Crystal, Symmetry, Theory, Remark, Magnetization M [μB/atom]
MnRe2O8, P-3m1, DFT (PBEsol), not the ground state, 0.45